DFT results

rMS-RPBEl predicts that WRh5 (P-62m) has a density of states within about 0.4 eV of the Fermi level of 1.009 states/eV per atom.

r²SCAN+rVV10 predicts that the neutral Ni vacancy (VNi) (13-fold site) in Ni6BSi2 (P31m) (27-atom supercell, elemental reference states) has a formation energy of 1.1 eV.

rVV10 gives Hf replacing Ta (HfTa) in 1T-TaS2 (P-3m1) (1 out of 9) a density of states within about 0.4 eV of the Fermi level of 0.472 states/eV per atom.

EAM (force field) predicts that the (100) surface of MoNi8 (I4/mmm) (film thickness 14.9 Å) has a surface energy of 2.0 J/m2.